4H-SiC in P63mc, S on C's site next to interstitial O, 4H polytype, charge 0, on the C site with 4 Si at 1.89 Å | r²SCAN (remark: such values missed their lab check) | average initial-state C 1s core-level shift (CLS, binding-energy scale) from pristine bulk for 2 atoms in the shell 2.7 Å from the defect center, lower in value of the shell's 2 environments -0.73 eV | mean C 1s BE shift vs. defect-free bulk in the initial-state approximation (2 atoms 2.7 Å from the defect centre, higher-valued of 2 groups at this distance) -0.17 eV | initial-state C 1s BE shift vs. pristine bulk (one atom, 3.6 Å from defect center) -0.32 eV | initial-state C 1s BE shift vs. pristine bulk (one atom, 3.8 Å from defect center) 0.17 eV
intermediate of the gas-phase reaction Hf(CH3)2Cp2 + SiCl(OSiH3)3 → Hf(CH3)2CpCl + Si(OSiH3)3(cyclo[CHCHCHCHCH]), singlet, whose only reacting bonds are the old Hf-C and the new Si-C; second reactant: a molecular model of a chloride; surface modeled: silica | ωB97X-D3(BJ) | length of the Hf–C bond that is cleaved in the reaction 2.50 angstrom | MBO of the Hf–C bond that breaks in the reaction 1.22 | length of the Si–Cl bond that is cleaved in the reaction 3.30 angstrom | MBO of the Si–Cl bond that breaks in the reaction 0.12 | d(Hf–Cl) for the bond formed by the reaction 4.07 angstrom | Mayer bond order of the new Hf–Cl bond made by the reaction 0.05